Computed values

| crystal | symmetry | theory | theoretical band gap [eV] |
|---|---|---|---|
| NaCuO | I4/mmm | HSE06+D4 | 2.66 |